First-principles data

| compound | system | theory | remark | nickel-61 quadrupolar coupling constant CQ [MHz] |
|---|---|---|---|---|
| monoclinic ZrO2 | nickel substitutional on zirconium (NiZr), charge -1, spin 1/2, about C1 symmetry, nucleus: Ni with 6 O at 1.86 to 2.19 Å, part of the defect and with the most spin | DD-PBE0 on HSE06 geometries | not checked against measurements | -32.5 |